First-principles data

crystal & space group & case & theory & remark & result \\
\hline
bismuth thorium nitride BiTh$_2$N$_2$ & I4/mmm, #139 & (001) surface & r2SCAN+rVV10 & - & γ$_{surf}$ 1.33 J/m^2 \\
5-µm-thick wurtzite AlP doped at 1 × 10¹⁷ cm⁻³ & - & - & VASP (PBE) & an upper limit & base-10 logarithm of the tunnel current density at breakdown -20 A/cm² \\
Pa-Os compound PaOs$_3$ & Pm-3m, #221 & (221) surface & PBE & - & work function φ 4.25 eV \\
ScAlCO & P63mc & - & HSE06 & - & net magnetic moment μ 0.00 μ_B/atom \\
NiRhGe & P-62m & (11-21) surface & RPBE & on the NiGe side of (11−21), nearest to Ni & DFT-RPBE energy of side-by-side CH$_4$ dissociation products 0.43 eV \\
Ga$_2$Al$_2$SeS$_5$ & P2/m, #10 & - & optB86b-vdW & - & theoretical VBM–CBM gap 1.59 eV \\
magnesium indium selenide MgIn$_2$Se$_4$ & P2$_1$/m, #11 & - & HSE06+D3 & - & volume 26.4 Å^3/atom \\
Sr2BeBr6 & C2 & - & an estimate of Eu²⁺'s light (r2SCAN+U ΔSCF and a learned potential's force constants) & - & estimated energy difference between the Eu(II) absorption and emission maxima 0.12 eV; est. emission FWHM (Eu²⁺, 300 K) 134 meV \\